Calculations on beryllium diphosphide (C2/c) with HSE06 yield a formation energy of -0.41 eV per atom. With DD-RSH-CAM with spin-orbit coupling, we obtain for MoAs2O7 (P21/c) a calculated band gap of 5.12 eV. With r2SCAN+U, we obtain for Ca2CrNbO6 (P21/c) a bulk modulus of 182 GPa. With HSE06, we obtain for Ba4ZrO6 (R-3c) a calculated least direct gap of 4.58 eV. With r2SCAN, we obtain for the (101) surface of TiTa8 (I4/mmm) a work function of 3.79 eV. With r2SCAN, we obtain for ScCo3 (Pm-3m) a largest atomic moment of 1.52 μB, a magnetisation of 0.86 T, a size of the spin polarisation at Fermi level of 86 % and a lead of parallel spins over the best other order of 122 meV per magnetic atom. Calculations on the ordered Mg0.25Zn0.75O (210) surface (Pmn21) with r2SCAN yield a surface energy of 1.20 J/m². With r2SCAN+rVV10, we obtain for SrO2 (C2/c) a density of 4.54 g/cm³, an energy above competing phases of 9 meV/atom and a cohesive energy of 4.70 eV/atom. Measurements on SrO2 (tetragonal, I4/mmm) find a density of 4.78 g/cm³ (298 K).